Simulation summary

Within r²SCAN, orthorhombic Bi1 O4 Sc1 (100) (Cmmm) (terminated by O over BiScO2) is found to have a surface energy σ of 1.6 J/m².
The (021) surface of Ba3Ag (Cmcm) (ending in Ba over Ag) was studied in r²SCAN, where its surface energy σ equals 0.3 J/m².
The (130) surface of Ta3AlC (Cmcm) (ending in Al over 3 Ta) was studied in r²SCAN, where its surface energy σ equals 2.3 J/m².
Within r²SCAN+U, the (100) surface of BiCoO(AsO4) (P-1) (ending in BiO over O) is found to have a surface energy σ of 0.5 J/m².
Within r²SCAN, monoclinic Ca2 O7 Ta2 (010) (C2/m) (terminated by Ca over 2 O) is found to have a surface energy σ of 0.9 J/m².
Within r²SCAN, the (001) surface of SrMg4Pd (Pmma) (ending in Sr over 2 Mg) is found to have a surface energy σ of 0.7 J/m².
monoclinic Fe2 O12 Se3 (001) (P2_1/c) (terminated by O over O and 2 O) was studied in r²SCAN+U, where its surface energy σ equals 0.4 J/m².
Within r²SCAN, cubic Fe4 Nb1 Ru1 (100) (F-43m) (terminated by half a plane of Ru over 2 Fe) is found to have a surface energy σ of 2.7 J/m².
Within r²SCAN+rVV10, monoclinic Ba1 Cu1 S3 (100) (P2_1) (terminated by S over Ba) is found to have a surface energy σ of 0.6 J/m².
Within r²SCAN, hexagonal As1 Ca1 Cu1 (10-11) (P6_3/mmc) (terminated by half a plane of Ca over Cu) is found to have a surface energy σ of 1.0 J/m².
Within r²SCAN+rVV10, the (001) surface of Ag2MgSiTe4 (I-42m) (ending in half a plane of Ag over 2 Te) is found to have a surface energy σ of 0.3 J/m².
monoclinic As2 S2 Se1 (100) (P2_1/c) (terminated by S over As) was studied in r²SCAN+rVV10, where its surface energy σ equals 0.2 J/m².
B1 LuSe (111) (terminated by half a plane of Se over Lu) was studied in r²SCAN, where its surface energy σ equals 0.8 J/m².
orthorhombic Ru6 Si5 Zn1 (100) (Immm) (terminated by Ru6 Si5 Zn1 over Ru6 Si5 Zn1) was studied in r²SCAN, where its surface energy σ equals 2.0 J/m².
orthorhombic Na5 O5 V1 (111) (Pbcm) (terminated by half a plane of Na4O2 over 2 Na) was studied in r²SCAN, where its surface energy σ equals 0.6 J/m².
orthorhombic CsOH·2H2O (010) (Pca2_1) (terminated by O over H) was studied in r²SCAN, where its surface energy σ equals 0.3 J/m².
orthorhombic La3 Nb1 O7 (011) (C222_1) (terminated by O over O and O) was studied in r²SCAN, where its surface energy σ equals 0.8 J/m².
hexagonal Fe1 Ga2 Hf6 (10-10) (P-62m) (terminated by Hf over Ga) was studied in r²SCAN, where its surface energy σ equals 1.9 J/m².
orthorhombic Er1 Ir1 Si1 (001) (Pnma) (terminated by Er over Si) was studied in r²SCAN, where its surface energy σ equals 1.9 J/m².
Within r²SCAN, rhombohedral C1 S1 Y2 (01-12) (R-3m) (terminated by Y over CS) (remark: The ionisation energy lies outside the usual range, so it may be wrong) is found to have a surface energy σ of 1.9 J/m².
Within r²SCAN, monoclinic Al2 P4 Sr3 (101) (C2/c) (terminated by Al over P) is found to have a surface energy σ of 0.6 J/m².
Within r²SCAN, tetragonal Au2 La1 Si2 (101) (I4/mmm) (terminated by half a plane of La over Au) is found to have a surface energy σ of 1.1 J/m².
monoclinic N5 Zr4 (101) (C2/m) (terminated by Zr over Zr and 5 N) was studied in r²SCAN, where its surface energy σ equals 1.4 J/m².
orthorhombic Mo1 O6 P1 Tl1 (111) (Fddd) (terminated by O over O and TlO) was studied in r²SCAN, where its surface energy σ equals 0.3 J/m².
Within r²SCAN, Dion–Jacobson layered perovskite CsBiNb2O7 (210) (terminated by O over O, O, Nb and CsBiO) is found to have a surface energy σ of 0.7 J/m².
tetragonal C1 N1 O1 Zr6 (100) (P4_2nm) (terminated by 3 Zr over CON) was studied in r²SCAN, where its surface energy σ equals 2.5 J/m².
Within r²SCAN+rVV10, rhombohedral ordered Ba0.8Ca0.2S (10-17) (R-3m) (terminated by half a plane of Ca over S) is found to have a surface energy σ of 0.6 J/m².
triclinic Co3 Mg2 O8 (001) (P-1) (terminated by Mg over 4 O) was studied in r²SCAN+U, where its surface energy σ equals 1.0 J/m².
Within r²SCAN, the (001) face of paratellurite (TeO2) (terminated by O over Te) is found to have a surface energy σ of 0.6 J/m².
The (210) surface of perovskite KNiF3 (Pm-3m) (ending in half a plane of KF over NiF2) was studied in r²SCAN+U, where its surface energy σ equals 0.9 J/m².
orthorhombic B3 Co1 Mo1 W2 (130) (Cmcm) (terminated by 2 B over W2B) was studied in r²SCAN, where its surface energy σ equals 3.1 J/m².
Within r²SCAN, the (001) surface of Sc3CuS (Cmcm) (ending in half a plane of ScCu over Sc) is found to have a surface energy σ of 1.5 J/m².